Computed values

When a surface Ni atom (bonded to 6 Al and 4 Ni, and to Ti of the adsorbate; 0.1 Å below the adsorbate-free surface's top heavy atom) beside intact adsorbed TiI4 on pristine NiAl(110) (adsorption density 1.08 nm⁻²) is calculated with r²SCAN+rVV10 (remark: at best metastable, as a reacted form is lower), the shortest Ni-Al bond distance is 2.43 Å, the length of the longest nickel–aluminum bond is 2.51 Å, the length of the shortest nickel–nickel bond is 2.81 Å, the largest bond length d(Ni–Ni) is 2.83 Å and the d(Ni–Ti_ads) is 2.26 Å.